We ran PBEsol+DMFT on the neutral point defect Va_Ca in tetragonal Ca2CuN2 [I4/mmm] (25-atom supercell) and found that its largest long-lived d-shell local moment in the paramagnetic state is 0.024 μB and its maximum short-time (τ = 0) d-shell moment is 0.449 μB.
When the point defect Mn_Fe (site 1 of 4) in tetragonal Fe7PtNi6 [P4/mmm] (x_Mn = 14.3%) is calculated with PBEsol+DMFT, the largest long-lived d-shell local moment in the paramagnetic state is 2.833 μB and the maximum short-time (τ = 0) d-shell moment is 3.186 μB.
We ran PBEsol+DMFT on tetragonal Zn25Fe2Se27 [I-4m2] (intermediate pair) and found that its largest long-lived d-shell local moment in the paramagnetic state is 3.839 μB and its maximum short-time (τ = 0) d-shell moment is 3.865 μB.
When the point defect Cl_O (site 7 of 7) in triclinic CaMnP2O7 (calcium manganese diphosphate) [P-1] (substitution level 1/28) is calculated with PBEsol+DMFT, the largest long-lived d-shell local moment in the paramagnetic state is 4.868 μB and the maximum short-time (τ = 0) d-shell moment is 4.881 μB.
We ran PBEsol+DMFT on hexagonal ScCo2 [P6_3/mmc] and found that its largest long-lived d-shell local moment in the paramagnetic state is 0.366 μB, its maximum short-time (τ = 0) d-shell moment is 1.497 μB and its quasiparticle mass enhancement 1/Z is 1.640.
When the point defect Au_Co in cubic Mn2CoGe [F-43m] (substitution level 1/8) is calculated with PBEsol+DMFT, the largest long-lived d-shell local moment in the paramagnetic state is 3.343 μB and the maximum short-time (τ = 0) d-shell moment is 3.541 μB.
When orthorhombic WCo5PtAl [Amm2] is calculated with PBEsol+DMFT, the largest long-lived d-shell local moment in the paramagnetic state is 0.598 μB, the maximum short-time (τ = 0) d-shell moment is 1.563 μB and the quasiparticle mass enhancement 1/Z is 1.712.
When the point defect Au_V (site 1 of 3) in monoclinic V5S8 (pentavanadium octasulfide) [C2/m] (substitution level 1/10) is calculated with PBEsol+DMFT, the largest long-lived d-shell local moment in the paramagnetic state is 1.900 μB and the maximum short-time (τ = 0) d-shell moment is 2.370 μB.
When monoclinic MnFePt2Ni8 [C2/m] is calculated with PBEsol+DMFT, the largest long-lived d-shell local moment in the paramagnetic state is 3.710 μB and the maximum short-time (τ = 0) d-shell moment is 3.844 μB.
We ran PBEsol+DMFT on hexagonal Ta7NbN8 [P-6m2] and found that its largest long-lived d-shell local moment in the paramagnetic state is 0.000 μB, its maximum short-time (τ = 0) d-shell moment is 1.567 μB and its quasiparticle mass enhancement 1/Z is 1.010.
When rhombohedral Ba3Cr2S6 [R-3c] is calculated with PBEsol+DMFT (remark: not the ground state), the largest long-lived d-shell local moment in the paramagnetic state is 3.207 μB and the maximum short-time (τ = 0) d-shell moment is 3.406 μB.
When Pd substituting for Cu in delafossite CuGaO2 [R-3m] (7.69% Pd) is calculated with PBEsol+DMFT, the largest long-lived d-shell local moment in the paramagnetic state is 0.475 μB and the maximum short-time (τ = 0) d-shell moment is 0.831 μB.
We ran PBEsol+DMFT on tetragonal BaLaCo2O5 [P4/mmm] and found that its largest long-lived d-shell local moment in the paramagnetic state is 3.010 μB and its maximum short-time (τ = 0) d-shell moment is 3.085 μB.
When the hexagonal LaMn3Ge2(10-10) surface [P6_3/mmc] (slab thickness = 3.5 Å) is calculated with PBEsol+DMFT, the largest long-lived d-shell local moment in the paramagnetic state is 3.798 μB and the maximum short-time (τ = 0) d-shell moment is 3.887 μB.
When tetragonal Fe4PtNi3 [P4/mmm] is calculated with PBEsol+DMFT, the largest long-lived d-shell local moment in the paramagnetic state is 2.354 μB and the maximum short-time (τ = 0) d-shell moment is 2.658 μB.
We ran PBEsol+DMFT on half-Heusler TiPdGe and found that its largest long-lived d-shell local moment in the paramagnetic state is 0.000 μB and its maximum short-time (τ = 0) d-shell moment is 1.605 μB.
When Mn2Cr3AlSe8 [R-3m] is calculated with PBEsol+DMFT, the largest long-lived d-shell local moment in the paramagnetic state is 4.775 μB and the maximum short-time (τ = 0) d-shell moment is 4.800 μB.
When the point defect Hf_Ta (site 1 of 2) in rhombohedral Ta4Cr3C7 [R3] (substitution level 1/8) is calculated with PBEsol+DMFT, the largest long-lived d-shell local moment in the paramagnetic state is 1.668 μB and the maximum short-time (τ = 0) d-shell moment is 2.432 μB.
When orthorhombic Mn5Co6Si [Immm] is calculated with PBEsol+DMFT, the largest long-lived d-shell local moment in the paramagnetic state is 3.234 μB and the maximum short-time (τ = 0) d-shell moment is 3.462 μB.
We ran PBEsol+DMFT on rhombohedral Zr2Fe3Ni [R-3m] (remark: not the ground state) and found that its largest long-lived d-shell local moment in the paramagnetic state is 0.750 μB and its maximum short-time (τ = 0) d-shell moment is 1.936 μB.
We ran PBEsol+DMFT on orthorhombic Co2Si (dicobalt silicide) [Pnma] and found that its largest long-lived d-shell local moment in the paramagnetic state is 0.261 μB, its maximum short-time (τ = 0) d-shell moment is 1.397 μB and its quasiparticle mass enhancement 1/Z is 1.528.
We ran PBEsol+DMFT on tetragonal Fe2Pt9Ag [P4/mmm] and found that its largest long-lived d-shell local moment in the paramagnetic state is 2.895 μB and its maximum short-time (τ = 0) d-shell moment is 3.041 μB.
When a neutral Zr vacancy in ZrRhAs [F-43m] (24-atom cell) is calculated with PBEsol+DMFT, the largest long-lived d-shell local moment in the paramagnetic state is 0.150 μB and the maximum short-time (τ = 0) d-shell moment is 1.219 μB.
We ran PBEsol+DMFT on Co2B [I4/mcm] and found that its largest long-lived d-shell local moment in the paramagnetic state is 0.457 μB, its maximum short-time (τ = 0) d-shell moment is 1.494 μB and its quasiparticle mass enhancement 1/Z is 1.776.
When the tetragonal CaCo2Si2(100) surface [I4/mmm] (slab thickness = 5.8 Å) is calculated with PBEsol+DMFT, the largest long-lived d-shell local moment in the paramagnetic state is 0.347 μB, the maximum short-time (τ = 0) d-shell moment is 1.370 μB and the quasiparticle mass enhancement 1/Z is 1.470.
We ran PBEsol+DMFT on the neutral point defect Va_O (1-fold site) in trigonal NiRe2O8 (nickel(II) perrhenate) [P-3m1] (33-atom supercell) and found that its largest long-lived d-shell local moment in the paramagnetic state is 1.812 μB and its maximum short-time (τ = 0) d-shell moment is 1.878 μB.
We ran PBEsol+DMFT on Fe8Ga [Immm] and found that its largest long-lived d-shell local moment in the paramagnetic state is 1.873 μB and its maximum short-time (τ = 0) d-shell moment is 2.374 μB.
We ran PBEsol+DMFT on cubic CoPt7 [Fm-3m] and found that its largest long-lived d-shell local moment in the paramagnetic state is 1.912 μB and its maximum short-time (τ = 0) d-shell moment is 2.019 μB.
When orthorhombic CaTi2O4 [Cmcm] is calculated with PBEsol+DMFT, the largest long-lived d-shell local moment in the paramagnetic state is 0.218 μB and the maximum short-time (τ = 0) d-shell moment is 1.335 μB.
When tetragonal Cu2InO4 [I4_1/a] is calculated with PBEsol+DMFT, the largest long-lived d-shell local moment in the paramagnetic state is 0.323 μB and the maximum short-time (τ = 0) d-shell moment is 0.862 μB.
We ran PBEsol+DMFT on the point defect B_C (next to 3 Mo and 1 W) in trigonal W2MoSiC4 [P3m1] (substitution level 1/16) and found that its largest long-lived d-shell local moment in the paramagnetic state is 0.153 μB and its maximum short-time (τ = 0) d-shell moment is 1.753 μB.
We ran PBEsol+DMFT on the rhombohedral NbCo2Ni(0001) surface [R-3m] (slab thickness = 12.3 Å) and found that its largest long-lived d-shell local moment in the paramagnetic state is 0.488 μB, its maximum short-time (τ = 0) d-shell moment is 1.777 μB and its quasiparticle mass enhancement 1/Z is 1.687.